crystal, system, method, remark, "trap energy E_T − E_V for the +1/0 transition, with respect to the a-InGaZnO4 valence band [eV]"
substitutional Ti on an Al site near the amorphous Al2O3/amorphous InGaZnO4 interface, "1.3 Å deep in a-Al2O3, measured from interface 1", HSE06, one site in one model; one charge is only metastable; this method missed its lab check, 3.10
defect complex of N_O and H near the interface of amorphous SiO2 on amorphous InGaZnO4, "1.3 Å deep in a-SiO2, measured from interface 1", HISS, one site in one model; the passivant doesn't stay bonded at the defect; the same calculation in HSE06 missed its lab check, 0.99